Calculated properties

At the RPBE ΔSCF on r²SCAN+rVV10 geometries level, a surface Ti atom (bonded to 5 N, and to Cl of the adsorbate; 0.1 Å below the adsorbate-free surface's top heavy atom; one of 2 alike) beside intact adsorbed SiMe2Cl2 on pristine TiN(100) (surface coverage 0.86 nm⁻²) (remark: its lab check passed, but had no case like this; partly dissociated, with a bond stretched by over 18%; its calibration, in a metal, may not carry over; at best metastable, as a reacted form is lower) shows an E$_B$(Ti 2p3/2) (E$_F$ = 0, calibrated to one experimental line) of 454.81 eV.